Computed values

CO2 in No. 12; HSE06; calculated bandgap 8.62 eV